* ZnMg2Cu3Ir6 (Cmm2, no. 35): vdW-DF-cx near-Fermi-level density of states (DOS, window half-width ≈ 0.4 eV) 0.734 states/eV per atom
* ZnAu2Zr (Fm-3m, no. 225): GGA-PBEsol volume per atom 17.4 Å3/atom